First-principles data

According to HSE06+D3(BJ), TiVBr6 (P-31m) (remark: doubtful) has a directionally averaged hole effective mass (harmonic mean) of 1.369 mₑ.

According to BEEF-vdW, CrNbHfN3 (Imm2, no. 44) has a N(E) within ~0.4 eV of E_F of 0.487 states/eV per atom, a degree of spin polarisation around E_F of 16.72 % and a maximum local spin moment of 2.506 μB.

According to PBEsol, Mg2AgSb (Fm-3m) has a bulk elastic modulus of 57 GPa.

According to BLYP, NbRuSi (P-6m2) (+3% biaxial strain in the (10-10) plane) has an atomic volume of 16 Å3/atom.